DFT results

Ca–Se pair (neutral atoms, isolated), lowest state identified, atoms colliding head-on, vs. initial relative kinetic energy
functional: scalar-relativistic r2SCAN
remark: not checked against measurements
turning-point distance for a collision energy of 1 eV: 1.841 Å
turning-point distance for a collision energy of 3 eV: 1.763 Å
turning-point distance for a collision energy of 10 eV: 1.589 Å
turning-point distance for a collision energy of 30 eV: 1.335 Å
turning-point distance for a collision energy of 100 eV: 1.041 Å
turning-point distance for a collision energy of 300 eV: 0.779 Å

In-Ga-Zn oxide (amorphous, 1:1:4 metal atomic ratio), O atom (bonded to 1 In, 1 Ga and 1 Zn; 3.04 Å from the defect) at an O vacancy (charge +2; the missing O was bonded to 1 In, 1 Ga and 1 Zn; nearest metals In at 2.2 Å, Zn at 2.3 Å, Ga at 2.8 Å, Zn at 3.1 Å and Zn at 3.4 Å)
functional: r²SCAN
remark: such values missed their lab check; a learned potential made the glass
electric quadrupole coupling constant C_Q of the O-17 nucleus: 4.56 MHz
electric field gradient asymmetry parameter: 0.51

gaseous SnMe3Br, name: bromotrimethyltin
functional: ωB97M-V without VV10//ωB97X-D3(BJ)
remark: not checked against measurements
static isotropic electronic polarizability α_iso: 15.0 Å³

amorphous Si₄₄N₆₂H₂₆ (a model of SiN:H at 20 at.% H concentration), one Kr atom, at the bottleneck of one cell, in a ring of 7 Si and 7 N atoms, centered 1.42 Å from the nearest atom of the unperturbed glass, shortest contact Kr–H 2.19 Å
functional: r2SCAN on r2SCAN+rVV10 geometries
remark: not checked against measurements; the glass is a bond-switching model; bonds of the glass change
Ea for permeation (highest transition state on the easiest route through the glass vs. the free gas): 4.99 eV
diffusion barrier (highest point on the lowest-barrier path through the glass, relative to the lowest-energy site): 4.20 eV

thermal ALD of Rh on Rh(111) using RhF₆ and HCOOH, doses: 10 Pa for 2 s then 100 Pa for 10 s, with 5 s purges
functional: a mean-field microkinetic model on optB88-vdW//rev-vdW-DF2 (worse than guessing on published processes)
remark: this model missed its lab check; saturation is unsure, as dense layers rebuild the surface; self-limited growth
net Rh deposition per ALD cycle at 300 °C: 0.37 atoms/nm²
net Rh deposition per ALD cycle at 400 °C: 0.77 atoms/nm²

atomic F adsorbed on aminated monoclinic HfO2(001), with 3.8 bridging NH2 and 3.8 bridging OH per nm², areal density of adsorbates: 0.95 nm⁻²
functional: r2SCAN+rVV10
remark: the surface is metastable, as it has a lower form; a bond of the surface opens
adsorption-induced deformation energy of the surface: 3.17 eV
E_int between the deformed adsorbate and surface: -6.48 eV
adsorption energy contribution from nonlocal vdW correlation: -0.08 eV
adsorption-induced change in zero-point energy: 0.06 eV
highest harmonic vibrational frequency of the adsorbate: 401 1/cm

nitrogen-on-oxygen substitutional defect in amorphous indium-gallium-zinc oxide (In:Ga:Zn molar ratio of 5:1:6)
functional: DD-PBE0
remark: a learned potential made the glass; not checked against measurements, and a related check on crystals missed; a single hole may be bound too weakly
standard deviation over sites of the effective correlation energy U: 0.53 eV

bare (100) face of TiN, reaction [C2H6N]* + Ru(EtCp)2 → EtCp* + [C2H6N]Ru(EtCp) (Ru(EtCp)2 = bis(ethylcyclopentadienyl)ruthenium) at a full inhibitor layer of bis(dimethylamino)dimethylsilane (bound by SiMe2(NMe2)2 → SiC4H12N* + C2H6N*; 1.1 per nm²), less one molecule per cell,, 1.78 nm² surface unit cell
functional: optB88-vdW//r2SCAN+rVV10
remark: not checked against measurements; from a constrained structure, not a true saddle
energy of the transition state with respect to the separated reactants: 1.56 eV
reaction barrier from the adsorbed state: 2.77 eV